Simulation summary

With DD-PBE0 on HSE06 geometries, we obtain for a H–N defect pair (H_i–N_P) in gallium phosphide (GaP) (charge 0, spin 1/2, about C3v symmetry, nucleus: P with 4 Ga at 2.36 Å, 4.32 Å from the atom with the most spin, mean of 3 alike) (remark: the isotropic part lacks core polarization) a ³¹P Fermi contact hyperfine constant of -2.76 MHz and an axial hyperfine parameter b of phosphorus-31 (with A∥ = a + 2b) of 0.39 MHz.

Calculations on a vacancy–Se defect pair (V_In–Se_P) in indium phosphide (InP) (charge -1, spin 1/2, about Cs symmetry, nucleus: P with 3 In at 2.55 Å, with the most spin) with PBEsol on HSE06 geometries (remark: the isotropic part lacks core polarization; in a test radical the isotropic part was over 25% off the all-electron value) yield a ³¹P Fermi contact hyperfine constant of 226 MHz and an axial hyperfine parameter b of phosphorus-31 (with A∥ = a + 2b) of 182 MHz.